r2SCAN on r2SCAN+rVV10 geometries predicts that a surface Si atom (bonded to 4 Ni, and to C of the adsorbate; 0.1 Å above the adsorbate-free surface's top heavy atom) beside intact adsorbed CF2 on bare Pnma-NiSi(010) (shortest cell edge along b) (coverage 0.89 per nm²) (remark: the thin slab distorts; the surface is metastable, as it has a lower form; at best metastable, as a reacted form is lower; a bond of the surface opens) has a ground-state Bader charge of Si of 0.92 e and a Si Bader charge (core-hole state, incl. hole charge) of 0.02 e.
r2SCAN on r2SCAN+rVV10 geometries predicts that a surface Si atom (bonded to 3 Co and 3 Si, and to F of the adsorbate; 0.6 Å above the adsorbate-free surface's top heavy atom) beside reacted MoF6 (split into F4Mo (on Co and Si) and 2 × F (on Si)) on clean Si-Co-Si trilayer-terminated CoSi₂(111) (coverage 0.91 per nm²) (remark: other products may be lower) has a ground-state Bader charge of Si of 1.09 e and a Si Bader charge (core-hole state, incl. hole charge) of 0.06 e.
r2SCAN gives the vacancy-carbon pair (V_N–C_Si) in β-Si₃N₄ (charge +1, on the N site with 3 Si at 1.73 Å, atom: Si with 3 N at 1.74 to 1.76 Å, 1.6 Å from the defect) (remark: the vacancy's electrons may be shared out unevenly) a ground-state Bader charge of Si of 2.29 e and a change in Si Bader charge relative to the perfect crystal of -0.79 e.
r2SCAN on r2SCAN+rVV10 geometries predicts that a surface Si atom (bonded to 3 Si, and to C of the adsorbate; 0.3 Å below the adsorbate-free surface's top heavy atom; one of 2 alike) beside reacted Pt(MeCp)Me3 (split into C8H13Pt (on Si) and CH3 (on Si)) on unpassivated silicon (100) in the p(2×2) tilted-dimer structure (coverage 0.85 per nm²) (remark: other products may be lower) has a ground-state Bader charge of Si of 0.83 e, a Si Bader charge (core-hole state, incl. hole charge) of -0.66 e and a highest minus lowest initial-state Si 2p3/2 core-level shift (CLS) among like atoms of 0.23 eV.
r2SCAN on r2SCAN+rVV10 geometries gives a surface Si atom (bonded to 3 O, and to N of the adsorbate; 2.1 Å below the adsorbate-free surface's top heavy atom) beside reacted Sn(NMe2)4 (split into C7H21N3Sn (with CH3 from the slab, with no bond to the surface) and C2H6N (on Si)) on α-cristobalite-type SiO₂(101) with 4.9 CH₃/nm² attached to surface silicon atoms (coverage 0.61 per nm²) (remark: other products may be lower) a ground-state Bader charge of Si of 3.20 e and a Si Bader charge (core-hole state, incl. hole charge) of 3.40 e.
r2SCAN on r2SCAN+rVV10 geometries predicts that a Si atom (bonded to N and 3 C) of intact adsorbed trimethyl(pyrrolidino)silane on bare Ru(0001) (coverage 0.99 per nm²) (remark: the hole is probably overscreened in this small cell) has a Si Bader charge (core-hole state, incl. hole charge) of 2.07 e and a change in adsorbate Bader electron population from the ground state to the core-hole state (overestimates electron transfer) of 0.45.